Calculated properties

When monoclinic Al3Ag in C2/c, no. 15 (on the lattice of CuAl3) is calculated with HISS, the near-Fermi-level density of states (DOS, window half-width ≈ 0.2 eV) is 0.262 states/eV per atom.
We ran PBEsol on GaAlB2P4 in Pm (-1.6% biaxial strain in the (100) plane) and found that its lowest zone-center optical phonon frequency (negative if imaginary) is 67.31 cm-1.
When Au3AgZn4 in R-3m (at 5 GPa) is calculated with OFR2, the near-Fermi-level density of states (DOS, window half-width ≈ 0.2 eV) is 0.235 states/eV per atom.
When monoclinic Ga2In2SeS3 in Pm, no. 6 is calculated with r2SCAN, the average distance from S to the nearest atom is 2.294 angstrom and the average distance from Se to the nearest atom is 2.311 angstrom.